DFT results

| Formula | Symmetry | Case | Method | Remark | Result |
|---|---|---|---|---|---|
| ordered BeHg0.5Zn0.5Te0.5Se1.5 | Cm | - | DFT (r2SCAN) | - | average electron effective mass 0.15 m₀ |
| O2Pb(001) | Pnma | thickness t = 5.6 Å | DFT (LDA) | - | IP 7.48 eV |
| Al2NiY(100) | Cmmm | thickness t = 8.3 Å | hybrid DFT (HSE06) | - | calculated energy gap 0.00 eV |
| Al7Ca3Mg2(100) | C2/m | thickness t = 13.8 Å | MS-B86bl | - | electronic DOS in a window of about ±0.2 eV centered on the Fermi energy 0.405 states/eV per atom |
| Mg2Rh(010) | Cmcm | thickness t = 13.6 Å | HISS | - | electronic DOS in a window of about ±0.2 eV centered on the Fermi energy 0.227 states/eV per atom |
| MoCo8 | I4/mmm | - | HSE12s | - | calculated energy gap 0.00 eV |
| NbRhPt3 | - | (001) film, about 8 Å thick ({110} on the underlying tetragonal axes), with Ti for the outermost Nb | DFT (PBEsol) | - | average nearest-neighbour interatomic distance 2.616 Å; distance between the outermost atomic planes 5.672 Å; nearest-neighbor distance between a substituted site and the rest of the film 2.560 Å |
| Ga2GeMgO6(110) | C2/c | thickness t = 12.9 Å | HSEsol | - | calculated minimum direct band gap 4.048 eV |
| Ti4MoCo3 | P4/mmm | (110) surface, 6.4 Å film | PET-OMat-S (machine-learned potential) | - | surface energy per unit area 1.95 J m-2 |
| MnS4Ti | P2/m | atomically thin sheet, number of layers: 1 | HSE12s | - | calculated energy gap 0.00 eV |
| O9Pb2SrTi3 | Pm | substitutional Sn impurity at the Ti site (site 2 of 3), 1/6 substitution | DFT (r2SCAN) | - | a-axis lattice constant 5.674 Å; unit-cell edge length b 3.929 Å; c lattice constant 8.866 Å; average distance from the dopant site to its 5 nearest neighbors 2.030 Å; volume change per atom 0.598 % |
| ordered Cd0.75Hg0.25S0.5Te0.5(11-20) | P3m1 | thickness t = 6.5 Å | AM05 | - | IP 5.50 eV |
| C5Si7 | Pm | neutral C vacancy (site 5 of 5), 24-atom simulation cell | DFT (r2SCAN) | - | electronic DOS in a window of about ±0.4 eV centered on the Fermi energy 0.177 states/eV per atom |
| ordered AgInTe0.5Se1.5 | C2 | - | PET-MAD-S 1.6+D3(BJ) (machine-learned potential) | - | cell volume per atom 28.8 Å^3/atom |
| Al6AsP5 | C2 | - | DFT (PBEsol) | - | static dielectric constant 10.7 |
| AuCa2Pd(110) | Fm-3m | thickness t = 7.5 Å | BEEF-vdW | doubtful: it includes the strain energy of another functional's geometry | surface energy per unit area 0.67 J m-2 |
| BeNaP | P4/nmm | - | PET-OMat-S (machine-learned potential) | - | Hill shear modulus 35.97 GPa; aggregate Young's modulus Y (VRH) 86.59 GPa; single-crystal elastic constant C11 126.2 GPa; single-crystal elastic constant C12 22.51 GPa; single-crystal elastic constant C13 23.26 GPa; single-crystal elastic constant C33 66.45 GPa |
| ordered Zn0.5Cd2.5BeS2Te2 | Cm | - | PET-OMAD-S+D3(BJ) (machine-learned potential) | - | bulk modulus B 59 GPa |
| CuZnBi | F-43m | (110) surface, 10.9 Å film | DFT (PBEsol) | - | electronic DOS in a window of about ±0.2 eV centered on the Fermi energy 0.387 states/eV per atom |
| BaAu2GaSi | P4/nmm | (100) surface, 4.5 Å film | hybrid DFT (HSE06) | doubtful: it includes the strain energy of another functional's geometry | surface energy per unit area 0.62 J m-2 |
| SnTeS4 | P2/m | sheet, 2 layers | optPBE-vdW | - | IP 6.10 eV |
| FeSbTe(001) | P21/c | thickness t = 5.9 Å | DFT (r2SCAN) | doubtful | work function Φ 4.36 eV |
| CdS5SeZn5 | R3 | neutral Cu interstitial, 24-atom simulation cell | Hartree-Fock | doubtful | calculated largest energy gap near the Fermi level 5.211 eV |
| S4TeZr | - | neutral Te-on-Zr antisite in a sheet, 36-atom supercell, referenced to the pure elements | r²SCAN+D3(BJ) | - | formation energy 5.66 eV |
| LiBi3O4At2 | Amm2 | - | HISS | - | calculated minimum direct band gap 2.689 eV; harmonic average of the effective mass of holes over crystal directions 0.515 m₀ |
| BiFrPb(010) | Imm2 | thickness t = 10.8 Å | MS1 | doubtful: it includes the strain energy of another functional's geometry | surface energy per unit area 0.16 J m-2 |
| HgI2Pb2S2 | C2/m | neutral Pb-on-Hg antisite, 35-atom supercell, referenced to the pure elements | DFT (LDA) | doubtful: it includes the strain energy of another functional's geometry | formation energy -0.10 eV |
| RuCoCu2Al6 | P3m1 | neutral H interstitial, 30-atom cell, from the pure elements | DFT (r2SCAN) | - | formation energy 0.03 eV |
| BeHg2Mg2Se3Te2 | Cm | - | DFT (r2SCAN) | - | density 5.660 g/cc; average nearest-neighbour interatomic distance 2.514 Å; a-axis lattice constant 14.35 Å; unit-cell edge length b 4.276 Å; c lattice constant 10.48 Å; angle between the a and c axes of the conventional cell 119.8 deg |
| Ta2Ni3 | P4/nmm | - | HSEsol | - | electronic DOS in a window of about ±0.2 eV centered on the Fermi energy 0.329 states/eV per atom |
| AgY4Zn | P4/mmm | - | vdW-DF3-opt2 | - | electronic DOS in a window of about ±0.2 eV centered on the Fermi energy 1.443 states/eV per atom |
| NiPt2Zn(100) | I4/mmm | thickness t = 7.8 Å | WC | - | calculated energy gap 0.00 eV |